According to harmonic transition-state theory on RPBE//rev-vdW-DF2, the reaction H2* → 2 H* on Al-terminated RuAl(100) precovered with 20.5 H per nm² (1.07 nm² cell) has a log10 of the forward rate coefficient in s⁻¹ at 200 °C of -0.4, a log10 of the forward rate coefficient in s⁻¹ at 300 °C of 1.8, a log10 of the forward rate coefficient in s⁻¹ at 400 °C of 3.3, a log10 of the reverse rate coefficient in s⁻¹ per surface site at 300 °C, for unit coverages of the reacting species of 4.4 and a log10 of the reactive sticking coefficient at 300 °C, neglecting site blocking by the layer of -11.6.
According to rev-vdW-DF2//r²SCAN+rVV10, the reaction Zr(OiPr)* + 3 F* → Zr vacancy + ZrF3(OiPr)(g) at a top Zr atom (originally bonded to 6 F) on (100) surface of β-ZrF4 (1.54 nm^2 surface supercell) (remark: not checked against measurements) has a desorption energy of the etching product of 3.08 eV.
At the RPBE//rev-vdW-DF2 level, the SiH4 adsorbate on the silicon-terminated (110) face of Mo3Si already covered by 17.7 additional silicon atoms per square nanometer (cell cross-section 1.35 nm^2) (remark: the same calculation in rev-vdW-DF2 missed its lab check on clean surfaces; the search may have missed a lower arrangement of the layer; it binds differently on the clean surface) shows an adsorption energy difference from the bare surface (positive if weaker) of 1.01 eV.
According to LAK on r²SCAN geometries, a Zn atom (bonded to 4 O at 1.93 to 2.05 Å) in amorphous Ga-Zn-O with Ga:Zn = 1:1 (non-defective cell, melt-quench realization 6) (remark: such values missed their lab check; a learned potential made the glass) has a zinc-67 quadrupolar coupling C_Q of 19.2 MHz.
According to ωB97M-V/SMD//B3LYP-D4, the aqueous Ge–Si oxidation reaction between H2O2 and the Ge(OH)F2–SiH3 molecular cluster model of SiGe (explicit solvation by 3 extra waters, 1 molar etchant, oxidation in more than one elementary step) (remark: this method missed its lab check) has a TS4 (2-fold H transfer) ΔEel vs. infinitely separated reactants of -89.2 kJ mol⁻¹, an electronic energy of the fourth intermediate relative to the separated reactants (with the bond broken and nothing in its place) of -117.5 kJ/mol and an electronic energy of the product complex relative to the isolated reactants of -493.4 kJ mol⁻¹.
At the r²SCAN with HSE06 band edges level, Bi(Li) in ferroelectric LN (R3c) (remark: a further charge may be stable) shows a maximum stable charge state, q_max of 4 e and a lowest stable charge state q of 2 e.
According to RPBE//r²SCAN+rVV10, the reaction NH2(g) + H* → NH3(g) (abstraction by a radical) at a surface N atom on H-covered GaN(000-1) surface (75% H coverage of the top-layer atoms, lateral cell area 1.05 nm²) (remark: not checked against measurements) has an adsorption energy of the reactant before it reacts (negative values mean binding) of -0.17 eV, a reaction energy with both reactants and products at infinite separation of -0.21 eV, a pre-desorption reaction energy, from separated reactants to adsorbed products of -0.34 eV and a desorption energy of the gaseous product of 0.13 eV.
At the DFT (PBEsol) level, S diffusion along the Σ13 (431)[-111] symmetric tilt grain boundary in fcc Cu (remark: the same calculation in r2SCAN missed its lab check; may depend on the cell's width) shows an Em of the S interstitial/interstitialcy along [-111] of 1.04 eV and an Em of the S interstitial/interstitialcy along [2-57] of 1.21 eV.
According to r²SCAN molecular dynamics, one impact of a neutral 25 eV Ar atom on H-passivated Si(100) (2×1), one H per dimer atom, after 6.8 per nm² of H-to-Cl exchange (impinging normally, impact parameters 1.95 Å (Cl, 1.9 Å above the top) and 1.23 Å (Si, 2.5 Å below the top), slab 0 K) (remark: not checked against measurements; a longer run might end differently; one trajectory, not a mean) has a number of broken bonds remaining in the slab of 0.00.
At the optB88-vdW//rev-vdW-DF2 level, CH3CH(CH3)NCHCHNC(CH2)CH3 adsorbed on the (010) surface of NiSi with mixed Ni/Si termination (lattice parameters b < a < c) (remark: the same calculation in rev-vdW-DF2 missed its lab check on binding energies) shows a harmonic ΔG_ads at 200 °C, 10 Pa of -2.44 eV, a harmonic ΔG_ads at 300 °C, 10 Pa of -2.09 eV and a harmonic ΔG_ads at 400 °C, 10 Pa of -1.75 eV.
According to HSE06 on r²SCAN+rVV10 geometries, ZrO2 in the polar orthorhombic phase (space group Pca2_1, No. 29) with uncompensated V_O on 3.12% of O sites ((111) thin film, ε_biaxial = 0%, Zr32O62 supercell, coherent switching via Pbcm with oxygen passing through the cation layers) has a calculated band gap (at the transition state) of 2.52 eV.
At the HSE06-D3(BJ)//r²SCAN+rVV10 level, the reaction Cl* → Cl(g) (desorption of a radical) at a surface C atom on diamond(001) (2×1), H-covered apart from the site (adjacent C-H group, surface supercell of 1.01 nm²) (remark: not checked against measurements) shows an energy of desorption of 4.01 eV.